Computed values

- SrCaH4 (P4/mmm), 1 + 1 superlattice: PBE+D3(BJ) Voigt–Reuss–Hill shear modulus 28.86 GPa, Hill Young's modulus EH 70.27 GPa, ν (Hill average) 0.218, longitudinal wave speed cL in a polycrystal 5.645 km s⁻¹, speed of sound (shear waves, polycrystal) 3.392 km s⁻¹, θD from elastic constants 457.7 K
- Cr2Ti2CN3 (Cmmm, No. 65), (1,1) superlattice: MACE-MPA-0 (machine-learned potential) volume 8.7 Å³/atom
- GeC, atomically thin sheet, bilayer, 180° twist, C on top of Ge: rev-vdW-DF2 interlayer binding energy of the bilayer 0.293 J m-2
- MoSeTe, sheet, two layers, parallel, Te over Mo: vdW-DF (remark: doubtful) conduction band minimum below the vacuum level 5.42 eV